When Ga substituting for Ni in NiAs-type NiTe [P63/mmc] (under +0.5% of biaxial strain in the (0001) plane, 1 in 16) is calculated with DFT-r2SCAN, the average DOS within approximately ±0.4 eV of the Fermi level is 0.618 states/eV per atom.
We ran DFT-PBEsol on Mg substituting for Co in Ba2CoWO6 [Fm-3m] (1 in 4) (remark: doubtful) and found that its average DOS within approximately ±0.4 eV of the Fermi level is 0.254 states/eV per atom and its spin polarization around the Fermi energy is -94.37 %.
We ran DFT-PBEsol on a neutral Ge-on-Si antisite (site 1 of 4) in SnSi₄C₃Ge₂ [#156] (30-atom supercell) and found that its average DOS within approximately ±0.4 eV of the Fermi level is 0.174 states/eV per atom.
We ran DFT-PBE on Sb substituting for Si (site 2 of 3) in Pt4GeSi3 [Pm] (1 in 12) and found that its average DOS within approximately ±0.4 eV of the Fermi level is 0.268 states/eV per atom.
When AgCo [#166] is calculated with DFT-PBEsol, the average DOS within approximately ±0.4 eV of the Fermi level is 1.126 states/eV per atom, the spin polarization around the Fermi energy is -73.22 % and the maximum site-projected spin moment is 1.772 μB.
When a Sc atom occupying a Ti lattice site in Al₆MoTi [#123] (-1.2% (001) epitaxial strain, dopant fraction 1/4) is calculated with DFT-PBEsol, the average DOS within approximately ±0.4 eV of the Fermi level is 0.339 states/eV per atom.
We ran AM05 on a neutral C interstitial defect in fcc Al (27-atom supercell) and found that its average DOS within approximately ±0.4 eV of the Fermi level is 0.399 states/eV per atom.
We ran rVV10 on Sn substituting for Sb (site 1 of 2) in Ge3Sb2Se6 [Cm] (1 in 6) and found that its average DOS within approximately ±0.4 eV of the Fermi level is 0.150 states/eV per atom.
When an isolated sheet of ordered NiGaS₂Br₁.₅Cl₀.₅ is calculated with DFT (LDA), the average DOS within approximately ±0.4 eV of the Fermi level is 0.427 states/eV per atom and the maximum site-projected spin moment is 0.000 μB.
When GeSi₈C₃ [#156] is calculated with PBE+D3(BJ), the average DOS within approximately ±0.4 eV of the Fermi level is 0.205 states/eV per atom.
When P substituting for Se in 1T-PtSe2 [P-3m1] (16.7% P) is calculated with DFT-r2SCAN (remark: doubtful: the average over energy may be far from the value at the Fermi level itself, and can even change the other way), the average DOS within approximately ±0.4 eV of the Fermi level is 0.226 states/eV per atom.
We ran RPBE on a neutral vacancy on the N sublattice (site 1 of 2) in Ti₄CN₃ [#65] (32-atom supercell) and found that its average DOS within approximately ±0.4 eV of the Fermi level is 0.365 states/eV per atom.
When a neutral N interstitial defect in Co [#225] (27-atom supercell) is calculated with DFT-r2SCAN, the average DOS within approximately ±0.4 eV of the Fermi level is 0.823 states/eV per atom, the spin polarization around the Fermi energy is -66.15 %, the net spin magnetisation per cell is 48.23 μB and the maximum site-projected spin moment is 1.897 μB.
We ran DFT-r2SCAN on a vanadium atom occupying a Ta lattice site in NbTaTiC₃ [#156] (1 of 4 replaced) and found that its average DOS within approximately ±0.4 eV of the Fermi level is 0.343 states/eV per atom.
When a Sn atom occupying a W lattice site (site 1 of 2) in ordered W₀.₂₅Mo₀.₇₅N [#8] (1 of 4 replaced) is calculated with DFT-PBEsol, the average DOS within approximately ±0.4 eV of the Fermi level is 0.405 states/eV per atom.
We ran DFT-PBEsol on a neutral Ru-on-Ni antisite in NiPd₂RuGe₂ [#115] (24-atom supercell) and found that its average DOS within approximately ±0.4 eV of the Fermi level is 0.773 states/eV per atom.
When a Ge atom occupying an Al lattice site in Al₂Zn [#71] (1 of 18 replaced) is calculated with DFT-PBEsol, the average DOS within approximately ±0.4 eV of the Fermi level is 0.340 states/eV per atom.
When a neutral Ti-on-Nb antisite in ordered TiTa₀.₅Nb₀.₅C₂ [#160] (32-atom supercell) is calculated with DFT-r2SCAN, the average DOS within approximately ±0.4 eV of the Fermi level is 0.271 states/eV per atom.
When a Ti atom occupying a Sc lattice site in Sc₂BC₂ [#139] (1 of 10 replaced) is calculated with DFT-PBEsol, the average DOS within approximately ±0.4 eV of the Fermi level is 0.341 states/eV per atom.
We ran r²SCAN+rVV10 on ZrTaS₄ [#10] and found that its average DOS within approximately ±0.4 eV of the Fermi level is 0.335 states/eV per atom.
When a neutral Nb-on-Ti antisite in TaNb₂TiC₄ [#10] (32-atom supercell) is calculated with DFT-r2SCAN, the average DOS within approximately ±0.4 eV of the Fermi level is 0.327 states/eV per atom.
We ran WC on a neutral vacancy on the Se sublattice (next to 3 Ta) in TaMoS₂Se₂ [#156] (24-atom supercell) and found that its average DOS within approximately ±0.4 eV of the Fermi level is 0.227 states/eV per atom.
We ran rev-vdW-DF2 on S [#221] and found that its average DOS within approximately ±0.4 eV of the Fermi level is 0.480 states/eV per atom.
We ran DFT-PBEsol on TaSiCSn [#25] and found that its average DOS within approximately ±0.4 eV of the Fermi level is 0.507 states/eV per atom.